Computed values

When NiMg2S3O (space group Amm2) is calculated with PBEsol+U (remark: doubtful: it includes the strain energy of another functional's geometry), the E_mix (ref. Mg2NiO4 and Mg2NiS4, both Cmmm) is 95.64 meV atom⁻¹.